BNB* → BN* + B* on Mo(110); r2SCAN+rVV10//rev-vdW-DF2 (remark: the same calculation in rev-vdW-DF2 missed its lab check); activation barrier from the adsorbed reactant: 1.20 eV
elementary step SiCl₂SiCl₃* + * → SiCl₃* + SiCl₂* on tetragonal MoSi₂(112) with Si termination; optB88-vdW//rev-vdW-DF2 (remark: the same calculation in rev-vdW-DF2 missed its lab check; only an estimate, as no saddle converged); activation barrier from the adsorbed reactant: 0.70 eV
the reaction CHCHCCH* → CHCCHC* + H* on Ru(10-11); r2SCAN+rVV10//rev-vdW-DF2 (remark: the same calculation in rev-vdW-DF2 missed its lab check); activation barrier from the adsorbed reactant: 0.50 eV
cyclo[CH₂CH₂CH₂CH₂CHCH]* → cyclo[CH₂CH₂CH₂CHCHCH]* + H* on Si-terminated C54-TiSi₂(111); rev-vdW-DF2 (remark: this method missed its lab check); activation barrier from the adsorbed reactant: 1.05 eV; energy of the transition state relative to the gas-phase reactant: 0.21 eV
reaction Rh(cyclo[CH2CHCHCHCHCH])(MeCp)* → Rh(MeCp)* + cyclo[CH2CHCHCHCHCH]* on Rh(211); r2SCAN+rVV10//rev-vdW-DF2 (remark: the same calculation in rev-vdW-DF2 missed its lab check; a bond is so stretched that an adsorbate may be little more than its pieces; the slab's lower magnetic state isn't used); activation barrier from the adsorbed reactant: 0.44 eV
SiHF₂* → SiHF* + F* on the Si-terminated Mo₃Si(110) surface; RPBE//rev-vdW-DF2; activation barrier from the adsorbed reactant: 0.51 eV
splitting of surface-bound SiClOC(CH₃)(CHC(CH₃)(O)) into surface-bound acac and SiCl fragments on the CoSi₂(111) slab terminated by silicon, acac: acetylacetonate; RPBE//rev-vdW-DF2; activation barrier from the adsorbed reactant: 1.01 eV
CH₂CH* → CH₂* + CH* on Ni(111); RPBE//rev-vdW-DF2; activation barrier from the adsorbed reactant: 0.88 eV
the reaction CHNC(CH3)NC* → CNC(CH3)NC* + H* on Co/Si-terminated CoSi(100); rev-vdW-DF2 (remark: this method missed its lab check); activation barrier from the adsorbed reactant: 0.77 eV
Al(Me-amd)(C₂H₅)* → Al(Me-amd)* + C₂H₅* on the Al/Rh-terminated RhAl(110) surface, Me-amd: N,N'-dimethylacetamidinate; RPBE//rev-vdW-DF2; activation barrier from the adsorbed reactant: 0.55 eV
breakdown of SiClN(CH₃)₂ already adsorbed on Ni/Si-terminated NiSi(111) into N(CH₃)₂* and SiCl*; optB88-vdW//rev-vdW-DF2 (remark: the same calculation in rev-vdW-DF2 missed its lab check; the surface itself rearranges; the saddle has no imaginary mode on a rigid slab; the barrier may be too low, as DFT didn't follow the whole path); activation barrier from the adsorbed reactant: 0.43 eV
elementary step CH₄* → CH₃* + H* on CH₃C-covered Ir(111) with 5.8 preadsorbed CH₃C per nm², A = 1.03 nm²; optB88-vdW//rev-vdW-DF2 (remark: the same calculation in rev-vdW-DF2 missed its lab check on clean surfaces' barriers); activation barrier from the adsorbed reactant: 1.10 eV; reverse activation barrier from the separately adsorbed products: 0.84 eV; energy of the transition state relative to the gas-phase reactant: 0.80 eV; energy of the transition state less that on the clean surface, both relative to the gas: 0.29 eV
H atom transfer from adsorbed CNH₂ to the Si-terminated (112) surface of tetragonal WSi₂, leaving CNH*; rev-vdW-DF2 (remark: this method missed its lab check; the surface itself rearranges); activation barrier from the adsorbed reactant: 1.03 eV
*SiI₃CH₂CHCH₂ → *CH₂CHCH₂ + *SiI₃ on the Si-terminated (111) facet of NiSi₂; optB88-vdW//rev-vdW-DF2 (remark: the same calculation in rev-vdW-DF2 missed its lab check; only an estimate, as no saddle converged); activation barrier from the adsorbed reactant: 1.06 eV; energy of the transition state relative to the gas-phase reactant: -0.36 eV
SiH₂* → SiH* + H* on Cu(111); optB88-vdW//rev-vdW-DF2 (remark: the same calculation in rev-vdW-DF2 missed its lab check); activation barrier from the adsorbed reactant: 0.28 eV
splitting of an adsorbed C₂H₄ molecule into 2 CH₂ adspecies on Al/Sc-terminated Al₃Sc(111); optB88-vdW//rev-vdW-DF2 (remark: the same calculation in rev-vdW-DF2 missed its lab check); activation barrier from the adsorbed reactant: 1.33 eV; energy of the transition state relative to the gas-phase reactant: 0.37 eV
surface reaction Ru(cyclo[CH₂CHCHCHCHCH])(CO)₃(ads) → Ru(CO)₃(ads) + cyclo[CH₂CHCHCHCHCH](ads) on RuAl(100) (Al termination); optB88-vdW//rev-vdW-DF2 (remark: the same calculation in rev-vdW-DF2 missed its lab check); activation barrier from the adsorbed reactant: 0.06 eV
reaction Ta((CH3)3CN)* → TaN* + CH3C(CH3)CH3* on N-terminated ε-TaN(10-11); rev-vdW-DF2 (remark: this method missed its lab check; a lower path, on which other bonds change too, may exist; the barrier may be too low, as DFT didn't follow the whole path); activation barrier from the adsorbed reactant: 1.22 eV
dissociation of adsorbed cyclo[CH(SiCl)CHCHCHCH] into adsorbed Cp and SiCl on the Si-terminated TiSi(210) surface (lattice parameters b < c < a); optB88-vdW//rev-vdW-DF2 (remark: the same calculation in rev-vdW-DF2 missed its lab check; the saddle has no imaginary mode on a rigid slab); activation barrier from the adsorbed reactant: 0.47 eV